First-principles data

tetragonal In<sub>4</sub>Mg<sub>2</sub>Nb (I4/mmm) by r²SCAN -> volume-normalised absorption cross-section of a small spherical particle in water over 400–700 nm 10 μm²/μm³, volume-normalised absorption cross-section of a small spherical particle in water over 700–1350 nm 7.7 μm²/μm³